DFT results

compound	symmetry	functional	result
SrCaNiWO6	Pc	r2SCAN+U	Vzz at the W nucleus -2.35 ×10²¹ V/m²; W quadrupolar asymmetry parameter ηQ 0.79
La3NiC4	C2/m	r²SCAN	electronic DOS at the Fermi energy 0.54 per eV per atom
BaRh3Si2	Imma	r²SCAN	Ba 5d PDOS at EF (states/eV/Ba atom) 0.15; Rh 4d PDOS at EF (states/eV/Rh atom) 0.34; Si 3p PDOS at EF (states/eV/Si atom) 0.28
Y3RhZn2	Cmmm	r²SCAN	absorption cross section per particle volume (C_abs/V) for a small sphere immersed in water, 400 to 700 nm 21 μm²/μm³; absorption cross section per particle volume (C_abs/V) for a small sphere immersed in water, 700 to 1350 nm 7.3 μm²/μm³